Calculated properties

Compound  Method  Remark  Harmonic free energy of adsorption at 10 Pa (200 °C) [eV]  Harmonic free energy of adsorption at 10 Pa (300 °C) [eV]  Harmonic free energy of adsorption at 10 Pa (400 °C) [eV]
TiCl₄/C54-TiSi₂(131) (Si/Ti-terminated, axis convention a < b < c)  RPBE//rev-vdW-DF2  the same calculation in rev-vdW-DF2 missed its lab check on binding energies  -0.19  0.08  0.35
CH₃F/Mo(111)  rev-vdW-DF2  this method missed its lab check on binding energies  0.63  0.82  1.02
Ru(10-15)-adsorbed SiH₃N(C(CH₃)(NCH₃))(CH₃)  r2SCAN+rVV10//rev-vdW-DF2  the same calculation in rev-vdW-DF2 missed its lab check on binding energies  -3.69  -3.34  -3.00
CH3C(CH2)CH3 adsorbed on Si-terminated tetragonal MoSi2(112)  optB88-vdW//rev-vdW-DF2  the same calculation in rev-vdW-DF2 missed its lab check on binding energies  0.18  0.45  0.73